amorphous InGaZnO4 (cooled at 270 K/ps), Ga atom (bonded to 4 O; 3.28 Å from the defect) at an O vacancy holding one H (charge -1; as H on metal; the missing O was bonded to 1 In, 1 Ga and 1 Zn; nearest metals Zn at 1.5 Å, Ga at 2.0 Å, In at 2.8 Å, In at 3.2 Å and Ga at 3.3 Å) by r²SCAN (remark: not checked against measurements; a learned potential made the glass; it may ionize in a larger cell; metals trap two of the electrons, and in HSE06 such forms are almost never as stable as charge +1; without the cell's charged background, about 0.2 eV higher per unit of positive charge; with the core hole its sign may differ) -> initial-state Ga 1s binding-energy shift (relative to its element's mean in the defect-free film) -0.07 eV, initial-state Ga 1s binding-energy shift (relative to the same atom without the defect) 0.07 eV
amorphous Ga2O3, Ga atom (bonded to 4 O; 3.14 Å from the defect) at an O vacancy (charge +2; the missing O was bonded to 4 Ga; nearest metals Ga at 1.9 Å, Ga at 2.1 Å, Ga at 2.4 Å, Ga at 2.6 Å and Ga at 3.1 Å) by r²SCAN (remark: not checked against measurements; a learned potential made the glass; without the cell's charged background, about 0.2 eV higher per unit of positive charge; with the core hole its sign may differ) -> initial-state Ga 1s binding-energy shift (relative to its element's mean in the defect-free film) -0.03 eV, initial-state Ga 1s binding-energy shift (relative to the same atom without the defect) 0.15 eV
a-InGaZnO (In:Ga:Zn = 2:1:1), Ga atom (bonded to 4 O; 3.90 Å from the defect) at interstitial H (charge -1; as H on metal; nearest metals Zn at 1.6 Å, Zn at 1.7 Å, In at 2.6 Å, Ga at 2.9 Å and Zn at 3.2 Å) by r²SCAN (remark: not checked against measurements; a learned potential made the glass; usually not the lowest form at this charge; includes a lasting rearrangement of the glass; without the cell's charged background, about 0.2 eV higher per unit of positive charge; with the core hole its sign may differ) -> initial-state Ga 1s binding-energy shift (relative to its element's mean in the defect-free film) -0.48 eV, initial-state Ga 1s binding-energy shift (relative to the same atom without the defect) -0.24 eV
a-InGaZnO (In:Ga:Zn = 2:3:1), Ga atom (neighbours O at 1.79, 1.87 and 1.87 Å; H at 1.60 Å; nearest metal In at 3.04 Å; 1.6 Å from the defect) at an O vacancy holding one H (charge +1; as H on metal; the missing O was bonded to 2 In and 1 Ga; nearest metals Ga at 1.7 Å, In at 2.1 Å, In at 3.3 Å, In at 3.5 Å and Ga at 3.6 Å) by r²SCAN (remark: not checked against measurements; a learned potential made the glass; without the cell's charged background, about 0.2 eV higher per unit of positive charge; with the core hole its sign may differ) -> initial-state Ga 1s binding-energy shift (relative to its element's mean in the defect-free film) 0.31 eV, initial-state Ga 1s binding-energy shift (relative to the same atom without the defect) 0.56 eV
a-InGaZnO (In:Ga:Zn = 1:2:1), Ga atom (bonded to 4 O; 4.00 Å from the defect) at an O vacancy (charge 0; the missing O was bonded to 3 In and 1 Ga; nearest metals In at 1.3 Å, Ga at 2.0 Å, In at 2.4 Å, In at 2.5 Å and Zn at 3.1 Å) by r²SCAN (remark: not checked against measurements; a learned potential made the glass; with the core hole its sign may differ) -> initial-state Ga 1s binding-energy shift (relative to its element's mean in the defect-free film) 0.36 eV, initial-state Ga 1s binding-energy shift (relative to the same atom without the defect) 0.04 eV
a-InGaZnO (In:Ga:Zn = 1:3:6), Ga atom (bonded to 4 O; 2.81 Å from the defect) at interstitial H (charge +1; as a hydroxyl; nearest metals Zn at 2.4 Å, Zn at 2.5 Å, Zn at 2.5 Å, Zn at 2.6 Å and Ga at 2.8 Å) by r²SCAN (remark: not checked against measurements; a learned potential made the glass; without the cell's charged background, about 0.2 eV higher per unit of positive charge; with the core hole its sign may differ) -> initial-state Ga 1s binding-energy shift (relative to its element's mean in the defect-free film) 0.13 eV, initial-state Ga 1s binding-energy shift (relative to the same atom without the defect) 0.13 eV
amorphous In-Ga-Zn oxide (In:Ga:Zn = 4:2:3), Ga atom (bonded to 4 O; 3.92 Å from the defect) at an O vacancy holding two H (charge +2; as one H on metal and a hydroxyl; the missing O was bonded to 3 In and 1 Zn; nearest metals In at 2.0 Å, Zn at 2.1 Å, In at 2.3 Å, In at 2.7 Å and Ga at 3.1 Å) by r²SCAN (remark: not checked against measurements; a learned potential made the glass; without the cell's charged background, about 0.2 eV higher per unit of positive charge; with the core hole its sign may differ) -> initial-state Ga 1s binding-energy shift (relative to its element's mean in the defect-free film) 0.21 eV, initial-state Ga 1s binding-energy shift (relative to the same atom without the defect) -0.05 eV
a-InGaO (In:Ga = 1:1), Ga atom (neighbours O at 1.81, 1.82, 1.87 and 1.93 Å; nearest metal Ga at 2.91 Å; 3.95 Å from the defect) at an O vacancy (charge +2; the missing O was bonded to 4 In; nearest metals In at 2.1 Å, In at 2.2 Å, In at 2.5 Å, In at 2.7 Å and Ga at 3.7 Å) by r²SCAN (remark: not checked against measurements; a learned potential made the glass; without the cell's charged background, about 0.2 eV higher per unit of positive charge; with the core hole its sign may differ) -> initial-state Ga 1s binding-energy shift (relative to its element's mean in the defect-free film) -0.05 eV, initial-state Ga 1s binding-energy shift (relative to the same atom without the defect) 0.34 eV
amorphous In-Ga oxide (In:Ga = 1:2), Ga atom (bonded to 5 O; 3.11 Å from the defect) at interstitial H (charge -1; as H on metal; nearest metals Ga at 1.5 Å, In at 3.0 Å, In at 3.0 Å, Ga at 3.1 Å and Ga at 3.2 Å) by r²SCAN (remark: not checked against measurements; a learned potential made the glass; usually not the lowest form at this charge; without the cell's charged background, about 0.2 eV higher per unit of positive charge; with the core hole its sign may differ) -> initial-state Ga 1s binding-energy shift (relative to its element's mean in the defect-free film) 0.05 eV, initial-state Ga 1s binding-energy shift (relative to the same atom without the defect) 0.00 eV
a-InGaZnO (In:Ga:Zn = 1:1:2), Ga atom (bonded to 4 O; 2.95 Å from the defect) at an O vacancy holding two H (charge 0; as two H on metals; the missing O was bonded to 1 In, 1 Ga and 2 Zn; nearest metals In at 1.9 Å, Zn at 2.4 Å, Zn at 2.4 Å, Ga at 2.7 Å and Zn at 3.4 Å) by r²SCAN (remark: not checked against measurements; a learned potential made the glass; includes a lasting rearrangement of the glass; with the core hole its sign may differ) -> initial-state Ga 1s binding-energy shift (relative to its element's mean in the defect-free film) -0.34 eV, initial-state Ga 1s binding-energy shift (relative to the same atom without the defect) -0.03 eV
amorphous In-Ga-Zn oxide (In:Ga:Zn = 5:1:3), Ga atom (neighbours O at 1.84, 1.85, 1.85 and 1.90 Å; nearest metal Zn at 2.99 Å), defect-free, quenched sample 4 by r²SCAN (remark: not checked against measurements; a learned potential made the glass) -> initial-state Ga 1s binding-energy shift (relative to its element's mean in the defect-free film) -0.12 eV
a-InGaZnO (In:Ga:Zn = 1:3:2), Ga atom (bonded to 5 O; 3.83 Å from the defect) at interstitial H (charge -1; as H on metal; nearest metals Zn at 1.7 Å, Zn at 1.7 Å, Zn at 2.4 Å, Zn at 3.1 Å and In at 3.1 Å) by r²SCAN (remark: not checked against measurements; a learned potential made the glass; usually not the lowest form at this charge; without the cell's charged background, about 0.2 eV higher per unit of positive charge; with the core hole its sign may differ) -> initial-state Ga 1s binding-energy shift (relative to its element's mean in the defect-free film) -0.15 eV, initial-state Ga 1s binding-energy shift (relative to the same atom without the defect) -0.12 eV
a-InGaZnO (In:Ga:Zn = 2:1:3), Ga atom (neighbours O at 1.86, 1.91, 1.96, 1.99 and 2.02 Å; nearest metal Ga at 2.94 Å), quenched, defect-free, sample ID 1 by r²SCAN (remark: not checked against measurements; a learned potential made the glass) -> initial-state Ga 1s binding-energy shift (relative to its element's mean in the defect-free film) 0.04 eV
amorphous Ga-Zn oxide (Ga:Zn = 2:1), Ga atom (bonded to 4 O; 3.52 Å from the defect) at an O vacancy holding one H (charge +1; as H on metal; the missing O was bonded to 2 Ga and 1 Zn; nearest metals Ga at 1.8 Å, Zn at 2.0 Å, Ga at 2.5 Å, Zn at 3.1 Å and Ga at 3.3 Å) by r²SCAN (remark: not checked against measurements; a learned potential made the glass; without the cell's charged background, about 0.2 eV higher per unit of positive charge; with the core hole its sign may differ) -> initial-state Ga 1s binding-energy shift (relative to its element's mean in the defect-free film) -0.39 eV, initial-state Ga 1s binding-energy shift (relative to the same atom without the defect) 0.06 eV
amorphous In-Ga-Zn oxide (In:Ga:Zn = 3:2:1), Ga atom (bonded to 4 O; 2.41 Å from the defect) at interstitial H (charge +1; as a hydroxyl; nearest metals Ga at 2.4 Å, In at 2.6 Å, In at 2.9 Å, In at 2.9 Å and In at 3.1 Å) by r²SCAN (remark: not checked against measurements; a learned potential made the glass; includes a lasting rearrangement of the glass; without the cell's charged background, about 0.2 eV higher per unit of positive charge; with the core hole its sign may differ) -> initial-state Ga 1s binding-energy shift (relative to its element's mean in the defect-free film) 0.18 eV, initial-state Ga 1s binding-energy shift (relative to the same atom without the defect) 0.26 eV
a-InGaZnO (In:Ga:Zn = 2:2:1), Ga atom (bonded to 4 O; 3.87 Å from the defect) at interstitial H (charge -1; as H on metal; nearest metals In at 1.7 Å, In at 3.1 Å, In at 3.2 Å, Ga at 3.4 Å and Ga at 3.5 Å) by r²SCAN (remark: not checked against measurements; a learned potential made the glass; usually not the lowest form at this charge; includes a lasting rearrangement of the glass; without the cell's charged background, about 0.2 eV higher per unit of positive charge; with the core hole its sign may differ) -> initial-state Ga 1s binding-energy shift (relative to its element's mean in the defect-free film) 0.03 eV, initial-state Ga 1s binding-energy shift (relative to the same atom without the defect) 0.02 eV
a-InGaZnO (In:Ga:Zn = 3:1:2), Ga atom (bonded to 4 O; to 5 O without the defect; 2.18 Å from the defect) at an O vacancy (charge +2; the missing O was bonded to 3 In and 1 Ga; nearest metals Ga at 2.2 Å, In at 2.3 Å, In at 2.4 Å, In at 2.5 Å and Zn at 3.2 Å) by r²SCAN (remark: not checked against measurements; a learned potential made the glass; without the cell's charged background, about 0.2 eV higher per unit of positive charge; with the core hole its sign may differ) -> initial-state Ga 1s binding-energy shift (relative to its element's mean in the defect-free film) 0.11 eV, initial-state Ga 1s binding-energy shift (relative to the same atom without the defect) 0.40 eV
amorphous In-Ga oxide (In:Ga = 2:1), Ga atom (bonded to 4 O; 3.78 Å from the defect) at an O vacancy holding one H (charge -1; as H on metal; the missing O was bonded to 3 In and 1 Ga; nearest metals In at 1.7 Å, Ga at 2.2 Å, In at 2.2 Å, Ga at 2.5 Å and Ga at 3.5 Å) by r²SCAN (remark: not checked against measurements; a learned potential made the glass; metals trap two of the electrons, and in HSE06 such forms are almost never as stable as charge +1; without the cell's charged background, about 0.2 eV higher per unit of positive charge; with the core hole its sign may differ) -> initial-state Ga 1s binding-energy shift (relative to its element's mean in the defect-free film) 0.00 eV, initial-state Ga 1s binding-energy shift (relative to the same atom without the defect) -0.31 eV
a-InGaZnO (In:Ga:Zn = 1:4:1), Ga atom (neighbours O at 1.83, 1.96, 1.98 and 2.05 Å; H at 1.67 Å; nearest metal Zn at 2.99 Å; 1.67 Å from the defect) at an O vacancy holding one H (charge -1; as H on metal; the missing O was bonded to 3 Ga; nearest metals Ga at 1.8 Å, Ga at 2.0 Å, Ga at 2.3 Å, In at 2.8 Å and Ga at 2.9 Å) by r²SCAN (remark: not checked against measurements; a learned potential made the glass; metals trap two of the electrons, and in HSE06 such forms are almost never as stable as charge +1; includes a lasting rearrangement of the glass; without the cell's charged background, about 0.2 eV higher per unit of positive charge; with the core hole its sign may differ) -> initial-state Ga 1s binding-energy shift (relative to its element's mean in the defect-free film) 0.61 eV, initial-state Ga 1s binding-energy shift (relative to the same atom without the defect) 0.41 eV
a-InGaO (In:Ga = 1:5), Ga atom (bonded to 5 O; 3.01 Å from the defect) at an O vacancy holding one H (charge -1; as H on metal; the missing O was bonded to 1 In and 3 Ga; nearest metals Ga at 1.5 Å, Ga at 2.1 Å, Ga at 2.1 Å, In at 2.3 Å and In at 3.5 Å) by r²SCAN (remark: not checked against measurements; a learned potential made the glass; metals trap two of the electrons, and in HSE06 such forms are almost never as stable as charge +1; without the cell's charged background, about 0.2 eV higher per unit of positive charge; with the core hole its sign may differ) -> initial-state Ga 1s binding-energy shift (relative to its element's mean in the defect-free film) -0.42 eV, initial-state Ga 1s binding-energy shift (relative to the same atom without the defect) 0.00 eV
a-GaZnO (Ga:Zn = 1:1), Ga atom (bonded to 4 O; 2.12 Å from the defect) at an O vacancy holding two H (charge +2; as one H on metal and a hydroxyl; the missing O was bonded to 2 Ga and 1 Zn; nearest metals Ga at 1.7 Å, Ga at 2.1 Å, Zn at 2.2 Å, Zn at 3.3 Å and Zn at 3.5 Å) by r²SCAN (remark: not checked against measurements; a learned potential made the glass; without the cell's charged background, about 0.2 eV higher per unit of positive charge; with the core hole its sign may differ) -> initial-state Ga 1s binding-energy shift (relative to its element's mean in the defect-free film) -0.38 eV, initial-state Ga 1s binding-energy shift (relative to the same atom without the defect) -0.17 eV